crystal, symmetry, method, E_form [eV atom⁻¹]
B1 SrTe, -, r²SCAN+rVV10, -2.04
LiAg3Ga20S32, I-42m, hybrid DFT (HSE06), -0.78